When Gd₃NSe₃ (Pnma) is calculated with r²SCAN+rVV10, the density is 7.30 g/cm³, the energy above competing phases is -8 meV/atom and the cohesive energy is 5.80 eV/atom. When a LiBaTeF(001) slab (P4/nmm) is calculated with HSE06, as a correction to r²SCAN+rVV10 (remark: a learned potential puts a cut that couldn't be used 0.08 J/m² lower), the ionisation energy by HSE06 is 3.73 eV and the electron affinity by HSE06 is 0.34 eV. When Cu4TaW3O16 (P1) is calculated with DFT-r2SCAN, the volume is 10.9 Å³ per atom. We ran DFT-r2SCAN on a Ti₂TaB₆(112̄3) slab (R3̄m) and found that its surface energy is 2.73 J/m². When a Ta₂W₂O₁₁(100) slab (C2/m) is calculated with r²SCAN+rVV10, the surface energy is 1.02 J/m². When Ba₂NdFeO₆ (Fm3̄m) is calculated with r²SCAN+U, the shear modulus is 69 GPa and the Young's modulus is 178 GPa. We ran DFT-r2SCAN on Cu18BeO (R3m) and found that its magnetic moment is 0.00 μB per atom. When Mg₃B₂O₂ (R3̄m) is calculated with DFT-r2SCAN, the volume is 9.5 Å³ per atom.